Simulation summary

Within PBEsol, Rh 6-atom cluster on α-cristobalite SiO2(101) with 4.9 F per square nanometre (best structure from the search, no reaction with the substrate) (remark: the same calculation in r2SCAN+rVV10 missed its lab check; an atom lies within the surface) is found to have a binding energy per atom relative to isolated adatoms (positive = bound) of 2.37 eV. Within RPBE, the clean TiN(100) surface with an adsorbed Sn_4 cluster (best structure from the search, no reaction with the substrate) (remark: the same calculation in r2SCAN+rVV10 missed its lab check) is found to have a binding energy per atom relative to isolated adatoms (positive = bound) of 0.32 eV, a dissociation energy for loss of one atom as an isolated adatom of 0.25 eV, an average binding energy per atom of the supported cluster, free-atom reference (positive = bound) of 2.42 eV and a dissociation energy into adsorbed 2-atom and 2-atom clusters of 0.26 eV. a 3-atom Ti cluster on the bare, p(2×2)-reconstructed Si(100) surface with buckled dimers (best structure from the search, no reaction with the substrate) was studied in r2SCAN+rVV10 (remark: this method missed its lab check; may include a change of the surface itself; an atom lies within the surface; rests on an intact structure that is metastable against reacting with the surface; the flat form isn't level), where its binding energy per atom relative to isolated adatoms (positive = bound) equals -0.31 eV, its dissociation energy for loss of one atom as an isolated adatom equals -0.10 eV, its ΔE per atom relative to bulk metal equals 0.09 eV and its average binding energy per atom of the supported cluster, free-atom reference (positive = bound) equals 4.78 eV.